1. Ga3Al2P3Sb2 in Imm2, -2% biaxial strain in the (001) plane: PBEsol (remark: doubtful: the gap is so narrow that the bands may be crossed or inverted) computed smallest direct gap 0.251 eV
2. ilmenite-type zinc metatitanate, biaxially strained by +2.4% in the (0001) plane: LDA computed smallest direct gap 3.029 eV; vs experimental value: unstrained ZnTiO3 (R-3): band gap = 3.1 eV